First-principles data

## orthorhombic B3C5Y2 in Pmc21, #26
DFT (PBE) results
atomic volume: 10.3 A^3/atom

## orthorhombic BePV2 in Amm2, #38, ISPIN = 1
r2SCAN meta-GGA results
atomic volume: 11.3 A^3/atom